{"formula": "BaCa2F6", "sg": "C2/m", "xc": "DFT-r2SCAN", "electron Fröhlich coupling constant": 5.49, "polaronic binding energy of a conduction electron [meV]": 230, "polaron mass for electrons [m_e]": 3.2, "hole Fröhlich coupling constant": 22.6, "effective LO phonon energy ħω_LO [meV]": 39}